{"compound": "ZrTaRu", "system": "(110) surface slab, about 11 Å thick, with iron in place of the outermost ruthenium", "method": "HSE", "electronic density of states near the Fermi level (within about 0.2 eV) [states/eV per atom]": 0.553}
{"compound": "TiNiCu2", "system": "(001) surface slab, ~10 Å slab cut parallel to {001} of the tetragonal parent structure, with Co occupying the outermost Cu sites", "method": "GGA-PBEsol", "electronic density of states near the Fermi level (within about 0.2 eV) [states/eV per atom]": 0.681}